Calculated properties

We ran r2SCAN+rVV10 on CuAu3Ga3AlTe8 (space group P-4) and found that its shear modulus is 22 GPa and its Young's modulus is 58 GPa.
We ran r2SCAN+rVV10 on orthorhombic ordered BiOI0.75Cl0.25 (space group Amm2, no. 38) and found that its volume is 23.5 Å³/atom.